Calculated properties

compound	symmetry	case	method	remark	calculated energy band gap [eV]	experimental value
Nb2W2S7Se	P3m1	+3% uniaxial strain along [1-100], other dimensions held	GFN1-xTB (tight binding)	-	0.00	-
Nb2TaP3	Cm, No. 8	Cm order with 50% unlike pairs	PBEsol	-	0.00	-
InSc6YN8	Cmmm, No. 65	-	HSE06	-	1.48	-
YSc2In2N5	I4mm	-	HSE06	-	1.71	-
Au7Nb	Im-3m, No. 229	-	r2SCAN	-	0.00	-
ZrO2	P42/nmc, No. 137	+2.4% biaxial strain in the (001) plane	HSE06@PBE	-	5.59	unstrained ZrO2 (tetragonal, P42/nmc): band gap 5.8 eV
Hg2STe	P3m1	-1% biaxial strain in the (0001) plane	r²SCANh	doubtful: the k-mesh, or the interpolation on it, may be too coarse	0.27	-
ordered TiGe0.5Si1.5	Aem2, No. 39	-	PBEsol	-	0.00	-
CdHgZnS3	P3m1	-	GW (G0W0@LDA)	-	1.15	-
SnC	F-43m, No. 216	on the lattice of TiC	HSE06	-	2.02	-
Hf2BiNaO6	R3, No. 146	-	r²SCAN+rVV10	-	3.68	-
YLaCdO4	I4mm, No. 107	-	PBE	doubtful	0.91	-